Computed values

| Formula | Symmetry | Method | Remark | Mixing enthalpy with respect to P63/mmc InGaO3 and P63/mmc ScGaO3 [meV atom⁻¹] |
|---|---|---|---|---|
| Sc3InGa4O12 | C2/m | r2SCAN+D3(BJ) | doubtful: it includes the strain energy of another functional's geometry | 7.791 |